Computed values

Task: estimate the r²SCAN result for the (0 1 0) surface of Pd2NiTe6 (C2/m) (4.0-Å-thick slab).
Answer: DOS within ~0.2 eV of E_F 0.502 states/eV per atom

Q: What does GGA-PBEsol give for a thin film exposing the (101) face of Mg4GaSn (t_film ≈ 11 Å, surface ∥ parent {111}_cubic, outermost Mg → Cd) (remark: doubtful)?
A: The DOS within ~0.2 eV of E_F is 0.422 states/eV per atom.